{"formula": "HfO2(-111) (monoclinic, hydroxylated, 2.3 terminal OH nm⁻² + 2.3 bridging OH nm⁻²)", "case": "Cl atom (bonded to Sn, and to Hf of the surface; Cl-Sn 2.37 Å, Cl-surface Hf 2.92 Å) of intact adsorbed SnCl4, coverage 0.76 per nm²", "xc": "r2SCAN ΔSCF on r2SCAN+rVV10 geometries", "remark": "its lab check passed, but had no case like this; a bond of the surface opens", "Cl 2p3/2 binding energy (referenced to the vacuum level of the adsorbate-free surface, calibrated to one measured line) [eV]": 204.69}